Crystal & Symmetry & Theory & Result \\
\hline
Gd(OH)2Cl & Pnma & r2SCAN+rVV10 & hole mass (along c) 0.94 m_e; hole mass (along b) 3.2 m_e; hole mass (along a) 4.4 m_e \\
Sr$_4$OBr$_6$ & P6$_3$mc, no. 186 & r2SCAN+rVV10 & hole mass (in the ab plane) 5.4 m_e; hole mass (along c) 11 m_e \\
Pb(NH$_3$)$_2$Br$_2$ & C2/m, no. 12 & r2SCAN+rVV10 & hole mass (along c) 1.4 m_e; hole mass (along b) 3.5 m_e; hole mass (normal to the bc plane) 4.8 m_e \\
Cs2CdZrS4 & Fddd & r2SCAN+rVV10 & hole mass (along a) 1.7 m_e; hole mass (along b) 5.5 m_e; hole mass (along c) 15 m_e \\
Cs$_3$Rb$_3$NiF$_8$ & R-3m, no. 166 & r2SCAN+U & hole mass (in the ab plane) 14 m_e; hole mass (along c) 9.9 m_e \\
TlW(PO$_4$)$_2$ & P-1, no. 2 & r2SCAN+U & hole mass (at 23° from the normal to the ac plane) 2.9 m_e; hole mass (at 4° from a) 10 m_e; hole mass (at 5° from the normal to the ab plane) 43 m_e \\
Bi$_2$O$_2$IBr & P4mm, no. 99 & r2SCAN+rVV10 & hole mass (in the ab plane) 0.54 m_e \\
CsFeCrCl$_6$ & C2, no. 5 & r2SCAN+U+rVV10 & hole mass (along a) 9.6 m_e \\
MgSO$_3$·6H$_2$O & R3, no. 146 & r2SCAN+rVV10 & hole mass (in the ab plane) 22 m_e; hole mass (along c) 13 m_e \\
KY(NH2)4 & C2/c & r2SCAN & hole mass (at 4° from c) 3.6 m_e; hole mass (at 4° from the normal to the bc plane) 9.1 m_e; hole mass (along b) 18 m_e \\
Rb$_2$CuCoF$_6$ & Cmmm, no. 65 & r2SCAN+U & hole mass (along b) 4.9 m_e; hole mass (along c) 5.5 m_e; hole mass (along a) 38 m_e \\
BaSb$_2$O$_6$ & P-31m, no. 162 & r2SCAN & hole mass (in the ab plane) 5.1 m_e; hole mass (along c) 3.2 m_e \\